DFT results

Within DFT (r2SCAN), monoclinic U2W3Si4 (No. 14) (remark: metallic, and in good metals electrons carry most of the heat) is found to have a bulk over shear modulus of 1.84, a longitudinal sound speed of 4.93 km/s, a transverse sound speed of 2.77 km/s, a mean sound speed of 3.08 km/s, a Debye temperature of 359 K and a minimum lattice thermal conductivity of 0.89 W/(m K).

Within r2SCAN+U, monoclinic Fe(SeO3)F (No. 14) is found to have a bulk over shear modulus of 1.94, a longitudinal sound speed of 5.25 km/s, a transverse sound speed of 2.90 km/s, a mean sound speed of 3.23 km/s, a Debye temperature of 410 K and a minimum lattice thermal conductivity of 1.1 W/(m K).

Within DFT (r2SCAN), tetragonal Sr2PdPt3Zn4 (No. 115) (remark: metallic, and in good metals electrons carry most of the heat) is found to have a bulk over shear modulus of 3.47, a longitudinal sound speed of 3.72 km/s, a transverse sound speed of 1.69 km/s, a mean sound speed of 1.91 km/s, a Debye temperature of 212 K and a minimum lattice thermal conductivity of 0.55 W/(m K).

Within DFT (r2SCAN), orthorhombic CaScZn4 (No. 47) (remark: metallic, and in good metals electrons carry most of the heat) is found to have a bulk over shear modulus of 1.57, a longitudinal sound speed of 4.79 km/s, a transverse sound speed of 2.81 km/s, a mean sound speed of 3.12 km/s, a Debye temperature of 349 K and a minimum lattice thermal conductivity of 0.82 W/(m K).

orthorhombic Ho3Ir2Ge3 (No. 63) was studied in DFT (r2SCAN) (remark: metallic, and in good metals electrons carry most of the heat), where its bulk over shear modulus equals 2.06, its longitudinal sound speed equals 4.15 km/s, its transverse sound speed equals 2.25 km/s, its mean sound speed equals 2.51 km/s, its Debye temperature equals 277 K and its minimum lattice thermal conductivity equals 0.66 W/(m K).

monoclinic Y6As2PTe3 (No. 12) was studied in r2SCAN+rVV10 (remark: metallic, and in good metals electrons carry most of the heat), where its bulk over shear modulus equals 1.55, its longitudinal sound speed equals 4.94 km/s, its transverse sound speed equals 2.91 km/s, its mean sound speed equals 3.22 km/s, its Debye temperature equals 323 K and its minimum lattice thermal conductivity equals 0.68 W/(m K).

cubic TaNbMoFe (No. 216) was studied in DFT (r2SCAN) (remark: metallic, and in good metals electrons carry most of the heat), where its bulk over shear modulus equals 2.16, its longitudinal sound speed equals 5.37 km/s, its transverse sound speed equals 2.87 km/s, its mean sound speed equals 3.21 km/s, its Debye temperature equals 383 K and its minimum lattice thermal conductivity equals 0.99 W/(m K).

tetragonal tungsten bronze K2CeTa5O15 was studied in r2SCAN+U, where its bulk over shear modulus equals 1.72, its longitudinal sound speed equals 6.65 km/s, its transverse sound speed equals 3.80 km/s, its mean sound speed equals 4.23 km/s, its Debye temperature equals 529 K and its minimum lattice thermal conductivity equals 1.4 W/(m K).

rhombohedral Pd3PtAl3Ge (No. 146) was studied in DFT (r2SCAN) (remark: metallic, and in good metals electrons carry most of the heat), where its bulk over shear modulus equals 2.47, its longitudinal sound speed equals 5.28 km/s, its transverse sound speed equals 2.70 km/s, its mean sound speed equals 3.03 km/s, its Debye temperature equals 369 K and its minimum lattice thermal conductivity equals 1.0 W/(m K).

Within DFT (r2SCAN), tetragonal ordered Zr0.5Ti0.5Zn (No. 123) (remark: metallic, and in good metals electrons carry most of the heat) is found to have a bulk over shear modulus of 2.08, a longitudinal sound speed of 5.41 km/s, a transverse sound speed of 2.93 km/s, a mean sound speed of 3.27 km/s, a Debye temperature of 380 K and a minimum lattice thermal conductivity of 0.96 W/(m K).

Within DFT (r2SCAN), Ba2Mg2Zn3 (C2/m) (remark: metallic, and in good metals electrons carry most of the heat) is found to have a bulk over shear modulus of 1.78, a longitudinal sound speed of 3.18 km/s, a transverse sound speed of 1.80 km/s, a mean sound speed of 2.00 km/s, a Debye temperature of 201 K and a minimum lattice thermal conductivity of 0.43 W/(m K).

hexagonal V6Ge2P (No. 189) was studied in DFT (r2SCAN) (remark: metallic, and in good metals electrons carry most of the heat), where its bulk over shear modulus equals 1.47, its longitudinal sound speed equals 5.99 km/s, its transverse sound speed equals 3.58 km/s, its mean sound speed equals 3.96 km/s, its Debye temperature equals 493 K and its minimum lattice thermal conductivity equals 1.3 W/(m K).

tetragonal La2PdPt3Ge4 (No. 115) was studied in DFT (r2SCAN) (remark: metallic, and in good metals electrons carry most of the heat), where its bulk over shear modulus equals 3.06, its longitudinal sound speed equals 4.22 km/s, its transverse sound speed equals 2.01 km/s, its mean sound speed equals 2.26 km/s, its Debye temperature equals 251 K and its minimum lattice thermal conductivity equals 0.63 W/(m K).

trigonal InSn2Te3 (No. 164) was studied in r2SCAN+rVV10 (remark: metallic, and in good metals electrons carry most of the heat), where its bulk over shear modulus equals 2.22, its longitudinal sound speed equals 3.38 km/s, its transverse sound speed equals 1.79 km/s, its mean sound speed equals 2.01 km/s, its Debye temperature equals 190 K and its minimum lattice thermal conductivity equals 0.39 W/(m K).

Within DFT (r2SCAN), tetragonal ordered Ti2Ga2.5Al0.5 (No. 83) (remark: metallic, and in good metals electrons carry most of the heat) is found to have a bulk over shear modulus of 1.45, a longitudinal sound speed of 6.15 km/s, a transverse sound speed of 3.68 km/s, a mean sound speed of 4.07 km/s, a Debye temperature of 485 K and a minimum lattice thermal conductivity of 1.2 W/(m K).

orthorhombic Nb2RuIr3 (No. 65) was studied in DFT (r2SCAN) (remark: metallic, and in good metals electrons carry most of the heat), where its bulk over shear modulus equals 2.02, its longitudinal sound speed equals 5.64 km/s, its transverse sound speed equals 3.08 km/s, its mean sound speed equals 3.44 km/s, its Debye temperature equals 414 K and its minimum lattice thermal conductivity equals 1.1 W/(m K).

tetragonal FeTiO4 (No. 119) was studied in r2SCAN+U (remark: metallic, and in good metals electrons carry most of the heat), where its bulk over shear modulus equals 2.64, its longitudinal sound speed equals 7.79 km/s, its transverse sound speed equals 3.91 km/s, its mean sound speed equals 4.38 km/s, its Debye temperature equals 583 K and its minimum lattice thermal conductivity equals 1.7 W/(m K).

PdZnAl (I4mm) was studied in DFT (r2SCAN) (remark: metallic, and in good metals electrons carry most of the heat), where its bulk over shear modulus equals 3.22, its longitudinal sound speed equals 5.07 km/s, its transverse sound speed equals 2.37 km/s, its mean sound speed equals 2.67 km/s, its Debye temperature equals 329 K and its minimum lattice thermal conductivity equals 0.93 W/(m K).

tetragonal TaPt2Zn (No. 123) was studied in DFT (r2SCAN) (remark: metallic, and in good metals electrons carry most of the heat), where its bulk over shear modulus equals 2.26, its longitudinal sound speed equals 4.49 km/s, its transverse sound speed equals 2.37 km/s, its mean sound speed equals 2.65 km/s, its Debye temperature equals 318 K and its minimum lattice thermal conductivity equals 0.84 W/(m K).

Ca2MgCu2 (Immm) was studied in DFT (r2SCAN) (remark: metallic, and in good metals electrons carry most of the heat), where its bulk over shear modulus equals 2.33, its longitudinal sound speed equals 4.44 km/s, its transverse sound speed equals 2.32 km/s, its mean sound speed equals 2.60 km/s, its Debye temperature equals 272 K and its minimum lattice thermal conductivity equals 0.63 W/(m K).

Within DFT (r2SCAN), IrPd2Sn4 (R-3m) (remark: metallic, and in good metals electrons carry most of the heat) is found to have a bulk over shear modulus of 2.89, a longitudinal sound speed of 4.07 km/s, a transverse sound speed of 1.98 km/s, a mean sound speed of 2.22 km/s, a Debye temperature of 240 K and a minimum lattice thermal conductivity of 0.59 W/(m K).

Within r2SCAN+rVV10, C8H13NO5S (Cmc21) is found to have a bulk over shear modulus of 2.51, a longitudinal sound speed of 3.65 km/s, a transverse sound speed of 1.86 km/s, a mean sound speed of 2.09 km/s, a Debye temperature of 300 K and a minimum lattice thermal conductivity of 0.96 W/(m K).

cubic Y6Mg23Cu (No. 225) was studied in DFT (r2SCAN) (remark: metallic, and in good metals electrons carry most of the heat), where its bulk over shear modulus equals 2.18, its longitudinal sound speed equals 5.16 km/s, its transverse sound speed equals 2.76 km/s, its mean sound speed equals 3.08 km/s, its Debye temperature equals 316 K and its minimum lattice thermal conductivity equals 0.71 W/(m K).

Within r2SCAN+rVV10, cubic TbSb (terbium antimonide) (No. 225) (remark: metallic, and in good metals electrons carry most of the heat) is found to have a bulk over shear modulus of 1.60, a longitudinal sound speed of 3.95 km/s, a transverse sound speed of 2.31 km/s, a mean sound speed of 2.56 km/s, a Debye temperature of 246 K and a minimum lattice thermal conductivity of 0.50 W/(m K).